DFT (PBE) run on hexagonal CrMoC2 [P6_3/mmc, no. 194], -3% biaxial strain parallel to (0001) (remark: doubtful: the average over energy may be far from the value at the Fermi level itself, and can even change the other way) finished: N(E) within ~0.2 eV of E_F = 0.310 states/eV per atom
DFT (PBE) run on orthorhombic PtHfS2Se2 [Imm2, no. 44] finished: K_0 = 37 GPa
GFN1-xTB (tight binding) run on trigonal HfSi3C4 [P3m1, no. 156] (remark: doubtful: the cell is unstable against strain in DFT) finished: G_VRH = 38.48 GPa, Young's modulus (Voigt–Reuss–Hill average) = 107.0 GPa, C11 = 314.1 GPa, C12 = 102.1 GPa, C13 = 76.32 GPa, C33 = 323.3 GPa
DFT (LDA) run on InSbSe2Te, sheet, on the lattice of BiSbSe2Te (remark: doubtful) finished: IP = 5.61 eV